crystal	method	remark	result
Fm-3m CaO(100) on R-3c AlF3(01-12)	r2SCAN+rVV10	-	work of separation per unit area 0.360 J/m^2; d_min (film–substrate) 2.39 Å; interface dipole Δ -0.0130 eV
tetragonal ZnCN₂(110) grown on tetragonal CuAlS₂(101)	r2SCAN+rVV10	-	work of separation per unit area 1.42 J/m^2; d_min (film–substrate) 1.90 Å; interface dipole Δ -0.858 eV
P-4m2 InGaSb2(100) [zincblende (110)] on R-3m RbDyS2(0001), fit 2	r2SCAN+rVV10	-	work of separation per unit area 0.181 J/m^2; d_min (film–substrate) 3.53 Å; interface dipole Δ 2.24 eV
Ag(111)/rock salt-type KCl(001)	r2SCAN+rVV10	this method failed a lab check: a work of adhesion's change between two substrates	interface separation energy 0.360 J/m^2; work of adhesion W_ad (at most 2γ_metal) 0.356 J/m^2; θ_c 135 degrees
F-43m AlP(110) on Fd-3m Si(110), fit 2	r2SCAN+rVV10	-	work of separation per unit area 2.04 J/m^2; d_min (film–substrate) 2.30 Å; interface dipole Δ -0.354 eV
tetragonal WSi₂(110) grown on rhombohedral ZnTiO₃(0001)	r2SCAN+rVV10	this method failed a lab check: work of separation	work of separation per unit area 1.02 J/m^2
P63/mmc Ti2AlN(0001) on I4/mcm Zr2Si(101)	r2SCAN+rVV10	-	work of separation per unit area 3.64 J/m^2; d_min (film–substrate) 2.58 Å; V_CPD 1.57 eV
cubic LuS(100) grown on tetragonal TiAl(001)	r2SCAN+rVV10	-	work of separation per unit area 2.14 J/m^2; d_min (film–substrate) 2.56 Å; V_CPD -2.30 eV
hexagonal PbI₂(0001) [4H polytype] grown on tetragonal MgF₂(100)	r2SCAN+rVV10	-	work of separation per unit area 0.137 J/m^2; d_min (film–substrate) 3.23 Å; interface dipole Δ -0.0156 eV
cubic Al(110) grown on rhombohedral In₆WO₁₂(112̄0), lattice match 3	r2SCAN+rVV10	this method failed a lab check: work of separation	work of separation per unit area 2.01 J/m^2
R-3m BaGeF6(11-20) on P63/mmc SrCuAs(0001)	r2SCAN+rVV10	-	work of separation per unit area 1.12 J/m^2; d_min (film–substrate) 2.29 Å; interface dipole Δ 0.903 eV
monoclinic Sr₂B₂O₅(001) grown on tetragonal MgF₂(100)	r2SCAN+rVV10	-	work of separation per unit area 0.816 J/m^2; d_min (film–substrate) 2.00 Å; interface dipole Δ -1.88 eV